Compound & System & Method & Remark & Al 2p binding energy shift relative to defect-free bulk in the initial-state approximation (single atom 2.5 Å from the defect centre) [eV] & Al 2p binding energy shift relative to defect-free bulk in the initial-state approximation (single atom 2.6 Å from the defect centre) [eV] & Average change in aluminum 2p binding energy from its perfect-crystal value for 2 atoms 3.0 Å from the defect center (initial-state approximation) [eV] & Average change in aluminum 2p binding energy from its perfect-crystal value for 2 atoms 3.8 Å from the defect center (initial-state approximation) [eV] & Al 2p binding energy shift relative to defect-free bulk in the initial-state approximation (single atom 4.2 Å from the defect centre) [eV] & Al 2p binding energy shift relative to defect-free bulk in the initial-state approximation (single atom 4.4 Å from the defect centre) [eV] \\
\hline
aluminum nitride & complex formed by Ca on the Al site and B on the Al site, charge -1 & DFT (r2SCAN) & such values missed their lab check, which had only other elements & -0.40 & -0.39 & -1.10 & -0.20 & -0.22 & -0.73 \\